Simulation summary

Within r²SCAN with HSE06 band edges, antisite Se on the Si sublattice (SeSi) in olivine-type Mg2SiSe4 is found to have an unpaired-electron count n_unp at a net charge of +2 of 0.00, an unpaired-electron count n_unp at a net charge of +1 of 1, an unpaired-electron count n_unp at a net charge of 0 of 0.00, an unpaired-electron count n_unp at a net charge of -1 of 1, an unpaired-electron count n_unp at a net charge of -2 of 0.00 and an unpaired-electron count n_unp at a net charge of -4 of 0.00.
A Cl substitutional on O (ClO) in cubic HfOS (hafnium oxysulfide) in P213 was studied in r²SCAN with HSE06 band edges, where its unpaired-electron count n_unp at a net charge of +1 equals 0.00 and its unpaired-electron count n_unp at a net charge of 0 equals 1.
Within r²SCAN with HSE06 band edges, N on O's site in Y3ScO6 in Ia-3 (remark: further charges may be stable) is found to have an unpaired-electron count n_unp at a net charge of +3 of 2, an unpaired-electron count n_unp at a net charge of +2 of 1, an unpaired-electron count n_unp at a net charge of 0 of 1 and an unpaired-electron count n_unp at a net charge of -1 of 0.00.
Within r²SCAN with HSE06 band edges, a Cr substitutional on W (CrW) in orthorhombic Bi2WO6 (BWO) in Pca21 is found to have an unpaired-electron count n_unp at a net charge of 0 of 0.00, an unpaired-electron count n_unp at a net charge of -1 of 1, an unpaired-electron count n_unp at a net charge of -2 of 2, an unpaired-electron count n_unp at a net charge of -3 of 3 and an unpaired-electron count n_unp at a net charge of -4 of 4.
The S vacancy (VS) in orthorhombic CsSmSiS4 in P212121 (site at 0.11 0.25 0.85, multiplicity 4, Wyckoff letter a) was studied in r²SCAN+rVV10 with HSE06 band edges, where its unpaired-electron count n_unp at a net charge of +2 equals 0.00, its unpaired-electron count n_unp at a net charge of +1 equals 1 and its unpaired-electron count n_unp at a net charge of 0 equals 0.00.
An Ag substitutional on Cd (AgCd) in rhombohedral CdPdF6 in R-3 was studied in r²SCAN with HSE06 band edges, where its unpaired-electron count n_unp at a net charge of +1 equals 2, its unpaired-electron count n_unp at a net charge of 0 equals 1 and its unpaired-electron count n_unp at a net charge of -1 equals 0.00.
Within r²SCAN with HSE06 band edges, Co on Pd's site in PdSO4 in C2/c (remark: further charges may be stable) is found to have an unpaired-electron count n_unp at a net charge of 0 of 3.
Within r²SCAN with HSE06 band edges, the Si vacancy (VSi) in hexagonal Tb3CuSiSe7 in P63 (remark: further charges may be stable) is found to have an unpaired-electron count n_unp at a net charge of +1 of 1, an unpaired-electron count n_unp at a net charge of 0 of 0.00, an unpaired-electron count n_unp at a net charge of -2 of 0.00 and an unpaired-electron count n_unp at a net charge of -4 of 0.00.
Within r²SCAN with HSE06 band edges, a Mg substitutional on Al (MgAl) in hexagonal strontium aluminate in P63 (on the 6c site with fractional coordinates (0.02, 0.34, 0.7)) is found to have an unpaired-electron count n_unp at a net charge of +1 of 0.00, an unpaired-electron count n_unp at a net charge of 0 of 1 and an unpaired-electron count n_unp at a net charge of -1 of 0.00.
A native F interstitial (F_i) in tetragonal SrCuSF in P4/nmm was studied in r²SCAN with HSE06 band edges (remark: further charges may be stable), where its unpaired-electron count n_unp at a net charge of 0 equals 1 and its unpaired-electron count n_unp at a net charge of -1 equals 0.00.
Antisite Ti on the Sr sublattice (TiSr) in rhombohedral SrTiO3 (STO) in R-3c was studied in r²SCAN with HSE06 band edges (remark: further charges may be stable; By its imaginary polar vibration the perfect crystal would distort at 0 K, and these numbers are for the undistorted form), where its unpaired-electron count n_unp at a net charge of +2 equals 0.00 and its unpaired-electron count n_unp at a net charge of +1 equals 1.
A Cl substitutional on O (ClO) in monoclinic CaBi2O4 in C2/m (4i position, fractional coordinates 0.37, 0, 0.04) was studied in r²SCAN with HSE06 band edges (remark: further charges may be stable), where its unpaired-electron count n_unp at a net charge of +1 equals 0.00 and its unpaired-electron count n_unp at a net charge of 0 equals 1.
The Ga vacancy (VGa) in monoclinic GaAl2Sb3 in Cc was studied in r²SCAN+rVV10 with HSE06 band edges (remark: further charges may be stable), where its unpaired-electron count n_unp at a net charge of +1 equals 0.00, its unpaired-electron count n_unp at a net charge of -1 equals 0.00, its unpaired-electron count n_unp at a net charge of -2 equals 1 and its unpaired-electron count n_unp at a net charge of -3 equals 0.00.
Within r²SCAN with HSE06 band edges, a Sb substitutional on Ge (SbGe) in tetragonal GeSiS4 in I-4 is found to have an unpaired-electron count n_unp at a net charge of +1 of 0.00, an unpaired-electron count n_unp at a net charge of 0 of 1 and an unpaired-electron count n_unp at a net charge of -1 of 0.00.
Within r²SCAN+rVV10 with HSE06 band edges, antisite Se on the Cd sublattice (SeCd) in hexagonal CdSe (cadmium selenide) in P63mc (site at 0 0 0, multiplicity 2, Wyckoff letter a) (remark: further charges may be stable) is found to have an unpaired-electron count n_unp at a net charge of +2 of 0.00, an unpaired-electron count n_unp at a net charge of +1 of 1, an unpaired-electron count n_unp at a net charge of 0 of 0.00 and an unpaired-electron count n_unp at a net charge of -2 of 0.00.
A N substitutional on O (NO) in titanite-type CaAlTaO5 (site multiplicity 4, Wyckoff letter e, coordinates 0 0.07 0.25) was studied in r²SCAN with HSE06 band edges (remark: further charges may be stable), where its unpaired-electron count n_unp at a net charge of +3 equals 0.00, its unpaired-electron count n_unp at a net charge of +2 equals 1, its unpaired-electron count n_unp at a net charge of 0 equals 1 and its unpaired-electron count n_unp at a net charge of -1 equals 0.00.